Simulation summary

InS4Sc8 (#87), (101) surface plane, 6.9 Å thick film by r2SCAN -> mean distance to the nearest neighbour 2.519 Å, distance between the film's outermost nuclei 6.012 Å, shortest distance between two atoms 2.387 Å
In4N3P (P3m1), Cd substituting for In (site 2 of 4), 1 in 16 by r2SCAN -> density of states within about 0.4 eV of the Fermi level 0.078 states/eV per atom
Ba2Ag (I4/mmm), (110) surface, 11.5 Å film by HSE06 -> density of states within about 0.2 eV of the Fermi level 0.993 states/eV per atom
Au2Cu2Sn (#127), (100) surface plane, 10.4 Å thick film by r2SCAN -> work function 4.63 eV
In4Pd (#125), (101) surface plane, 4.3 Å thick film by LDA (remark: doubtful: it includes the strain energy of another functional's geometry) -> surface energy 0.77 J/m2
AlAtSe (#12), neutral At_i defect, 36-atom simulation cell by MS-B86bl -> net spin moment of the cell 1.006 μB, largest spin moment on one atom 0.308 μB
ordered PtS1.5Se0.5, Sb_S defect (site 3 of 3) in a sheet, on 1 of 18 sublattice sites by r2SCAN+D3(BJ) (remark: doubtful) -> work function 6.11 eV
GaLaPd2 (#166), (11-20) surface plane, 13.1 Å thick film by PBEsol -> density of states within about 0.2 eV of the Fermi level 0.584 states/eV per atom